Simulation summary

Q: What does r²SCAN + SOC give for GaZrF5 [C2/c]?
A: The valence-band spin-splitting energy is 0.00 meV, the linear-in-k valence-band spin-splitting parameter is 0.00 eV Å, the conduction-band spin splitting is 0.00 meV and the k-linear conduction-band spin-splitting coefficient is 0.00 eV Å.

Q: What does r²SCAN + SOC give for KTlSiSeS$_2$ [C2/m]?
A: The valence-band spin-splitting energy is 0.00 meV, the linear-in-k valence-band spin-splitting parameter is 0.00 eV Å, the conduction-band spin splitting is 0.00 meV and the k-linear conduction-band spin-splitting coefficient is 0.00 eV Å.

Q: What does r²SCAN + SOC give for the barium gallium oxide BaGa$_4$O$_7$ [P6$_3$/m]?
A: The valence-band spin-splitting energy is 0.00 meV, the linear-in-k valence-band spin-splitting parameter is 0.00 eV Å, the conduction-band spin splitting is 0.00 meV and the k-linear conduction-band spin-splitting coefficient is 0.00 eV Å.

Q: What does r²SCAN + SOC give for C$_{10}$H$_{22}$MgO$_2$ [C2/c]?
A: The valence-band spin-splitting energy is 0.00 meV, the linear-in-k valence-band spin-splitting parameter is 0.00 eV Å, the conduction-band spin splitting is 0.00 meV and the k-linear conduction-band spin-splitting coefficient is 0.00 eV Å.

Task: estimate the r²SCAN + SOC result for the rubidium zinc oxide Rb$_6$Zn$_2$O$_5$ [C2/m].
Answer: valence-band spin-splitting energy 0.00 meV, linear-in-k valence-band spin-splitting parameter 0.00 eV Å, conduction-band spin splitting 0.00 meV and k-linear conduction-band spin-splitting coefficient 0.00 eV Å

Q: What does r²SCAN + SOC give for C12H12Br2CdN4O6 [Fdd2]?
A: The valence-band spin-splitting energy is 0.00 meV and the conduction-band spin splitting is 0.00 meV.

Q: What does r²SCAN + SOC give for TlBi$_3$O$_4$Cl$_2$ [Amm2]?
A: The valence-band spin-splitting energy is 9 meV, the conduction-band spin splitting is 85 meV and the k-linear conduction-band spin-splitting coefficient is 0.91 eV Å.

Q: What does r²SCAN + SOC give for AgNO3 [P21212]?
A: The valence-band spin-splitting energy is 6 meV, the linear-in-k valence-band spin-splitting parameter is 0.08 eV Å and the conduction-band spin splitting is 2 meV.

Task: estimate the r²SCAN + SOC result for the rubidium sodium vanadium sulfide RbNa$_2$VS$_4$ [I-42m].
Answer: valence-band spin-splitting energy 0.00 meV, linear-in-k valence-band spin-splitting parameter 0.08 eV Å and conduction-band spin splitting 0.00 meV

Task: estimate the r²SCAN + SOC result for C$_{27}$H$_{29}$NO$_6$S [P1].
Answer: valence-band spin-splitting energy 0.00 meV and conduction-band spin splitting 0.00 meV

Task: estimate the r²SCAN + SOC result for La2Be2SiO7 [P-421m].
Answer: valence-band spin-splitting energy 0.00 meV and conduction-band spin splitting 13 meV

Q: What does r²SCAN + SOC give for PbSnH2Cl8 [C2/m]?
A: The valence-band spin-splitting energy is 0.00 meV, the linear-in-k valence-band spin-splitting parameter is 0.00 eV Å, the conduction-band spin splitting is 0.00 meV and the k-linear conduction-band spin-splitting coefficient is 0.00 eV Å.

Q: What does r²SCAN + SOC give for the barium strontium technetium nitride Ba$_2$SrTc$_2$N$_6$ [C2/m]?
A: The valence-band spin-splitting energy is 0.00 meV, the linear-in-k valence-band spin-splitting parameter is 0.00 eV Å, the conduction-band spin splitting is 0.00 meV and the k-linear conduction-band spin-splitting coefficient is 0.00 eV Å.

Q: What does r²SCAN + SOC give for RbTl$_2$GeS$_3$ [C2/m]?
A: The valence-band spin-splitting energy is 0.00 meV, the linear-in-k valence-band spin-splitting parameter is 0.00 eV Å, the conduction-band spin splitting is 0.00 meV and the k-linear conduction-band spin-splitting coefficient is 0.00 eV Å.

Q: What does r²SCAN + SOC give for ZnSbF5 [C2/c]?
A: The valence-band spin-splitting energy is 0.00 meV, the linear-in-k valence-band spin-splitting parameter is 0.00 eV Å, the conduction-band spin splitting is 0.00 meV and the k-linear conduction-band spin-splitting coefficient is 0.00 eV Å.

Task: estimate the r²SCAN + SOC result for the cesium potassium calcium bromide Cs$_3$K$_3$CaBr$_8$ [R-3m].
Answer: valence-band spin-splitting energy 0.00 meV, linear-in-k valence-band spin-splitting parameter 0.00 eV Å, conduction-band spin splitting 0.00 meV and k-linear conduction-band spin-splitting coefficient 0.00 eV Å